Calculated properties

At the GAM level, antifluorite Sr2Si ((001) in-plane biaxial strain of +1.6%) shows an E_strained − E_unstrained of 3.089 meV/atom and a mean in-plane normal stress in the tension-positive convention of 1.123 GPa. According to PET-OMat-S+D3(BJ) (machine-learned potential), rock-salt CaO (space group Fm-3m) (-1% biaxial strain in the (110) plane) has an E_strained − E_unstrained of 2.054 meV/atom and a mean in-plane normal stress in the tension-positive convention of -2.415 GPa. According to B3LYP, β-PbO2 (space group No. 136) ([100] axis strained uniaxially by +1.5%) has an E_strained − E_unstrained of -0.055 meV/atom and a uniaxial stress (tension positive) of 0.598 GPa. According to PET-OMAD-S (machine-learned potential), 2H-ScCuO2 (space group P63/mmc) (+3.38% shear strain between [0001] and [11-20]) has an E_strained − E_unstrained of 0.590 meV/atom and a σ_shear of 0.583 GPa.